With DFT (LDA), we obtain for TiSi7C8 in P3m1, No. 156 (-3% (0001) biaxial strain) a perpendicular strain ε⊥ along the (0001) normal of 0.915 %.
With DFT-PBE, we obtain for AuHgPb8 in C222, No. 21 (+1.5% (010) biaxial strain) an a-axis length of 7.354 Å, a lattice constant b of 12.15 Å, a lattice constant c of 7.068 Å, a crystal density of 10.81 g/cm^3, an average nearest-neighbour interatomic distance of 3.029 Å and a shortest bond length from Hg to its first coordination sphere of 3.133 Å.